We ran PBE on Ti$_3$Nb$_3$Al$_2$C$_4$ [P$\bar{3}$m1] (+2% biaxial strain parallel to (0001)) and found that its electronic DOS in a window of about ±0.4 eV centered on the Fermi energy is 0.341 states/eV per atom.

When MgZnO$_2$ [P3m1] (-1% biaxial strain parallel to (10$\bar{1}$0)) is calculated with r2SCAN+D4, the orientationally averaged electronic relative permittivity ε$_r$,∞ is 3.723 and the n$_{avg}$ (long-wavelength limit, mean over directions) is 1.930.